Simulation summary

SevenNet-l3i5 (machine-learned potential) predicts that Ca3Ga (Fm-3m) has a longitudinal wave velocity of the polycrystalline aggregate of 3.391 km/s, an aggregate shear-wave velocity VS of 1.130 km/s and a Debye temperature from elastic wave velocities of 123.1 K.